Computed values

Crystal & Symmetry & Case & Method & Density of states N(E) averaged over approximately E$_{F}$ ± 0.4 eV [states/eV per atom] \\
\hline
PdBiS & No. 198 & iodine on the sulfur site, substituted fraction x = 1/8 & TM & 0.358 \\